* Al2Ga2N3P [Cm]: DFT-LDA ΔH_mix relative to Ga₄N₃P (Cm) and Al₄N₃P (Cm) -29.57 meV per atom